Simulation summary

| crystal | symmetry | method | hole mass (at 11° from a) [m_e] | hole mass (at 11° from the normal to the ab plane) [m_e] | hole mass (along b) [m_e] |
|---|---|---|---|---|---|
| NaVWO6 | Cm | r2SCAN | 3.1 | 12 | 12 |